Simulation summary

## Ra3Cl [P6_322]
r²SCAN results
energy of formation: -1.02 eV/atom

## Ag16UHfTa14O48 [R3]
r2SCANh results
energy of formation: -2.28 eV/atom